Simulation summary

We ran DFT-PBEsol on the Pt vacancy on Al-terminated fluorite PtAl2(111) (ideal surface with the energetically preferred termination) (remark: the same calculation in r2SCAN missed its lab check on pure metals' adatoms) and found that its energy barrier to migration is 2.12 eV and its Q (E_f + Em) for the stoichiometric crystal at 300 °C is 3.53 eV.

We ran unimolecular rate theory on PBE0-D3(BJ) on gaseous CH2CCHC(CH2)OH (10 Pa in 100 Pa of N2) (remark: the same calculation in ωB97M-V missed its lab check on main-group rates; faster routes may be missing) and found that its log10 of the total first-order rate constant for one-step unimolecular decomposition, in s⁻¹, at 100 °C is -27.0, its log10 of the total first-order rate constant for one-step unimolecular decomposition, in s⁻¹, at 200 °C is -18.5, its log10 of the total first-order rate constant for one-step unimolecular decomposition, in s⁻¹, at 300 °C is -12.8, its log10 of the total first-order rate constant for one-step unimolecular decomposition, in s⁻¹, at 400 °C is -8.7 and its T_dec (total one-step unimolecular decomposition rate = 0.01 s⁻¹) is 640 °C.

We ran rev-vdW-DF2 on the reaction Mo(N(CH3)2)2* → Mo(CH3NCH2)(N(CH3)2)* + H* on Mo(321) (remark: this method missed its lab check) and found that its activation energy from the adsorbed reactant is 0.52 eV.

When polar orthorhombic Hf0.5Zr0.5O2 (space group 29) with cation-site Sc at 6.25% and compensating O vacancies on 1.56% of the O sublattice ((111) film, -1% biaxial strain, one Hf15Zr15Sc2O63 SQS) is calculated with DFT (LDA) (remark: not checked against measurements), the unit-cell parameter a is 5.161 Å, the unit-cell dimension along the b axis is 4.975 Å and the cell length c is 5.018 Å.